Calculated properties

With rSCAN, we obtain for Pb₂ZrTiO₆ (P4mm, #99) a theoretical lowest direct bandgap of 3.302 eV.